DFT results

| compound | symmetry | functional | remark | highest Γ-point phonon frequency [cm^-1] |
|---|---|---|---|---|
| MgK2Se2 | Ibam | r²SCAN+rVV10 | without LO-TO splitting | 349 |
| TaHo3O7 | C2221 | r²SCAN | without LO-TO splitting | 899 |
| HfMgAc2O6 | P21/c | GGA-PBEsol | without LO-TO splitting | 766 |
| TaOI3 | C2/m | r²SCAN+rVV10 | without LO-TO splitting | 402 |